When a defect pair of Sc incorporated on the Hf sublattice and Si incorporated on the Hf sublattice in monoclinic HfO₂ [No. 14] (q = -2, S = 1/2, approximately C1 symmetry) is calculated with r2SCAN on HSE06 geometries, the net spin on all the Hf atoms is 0.05 electrons, the net spin on all the O atoms is 0.34 electrons, the net spin on all the Sc atoms is 0.00 electrons and the net spin on all the Si atoms is 0.61 electrons.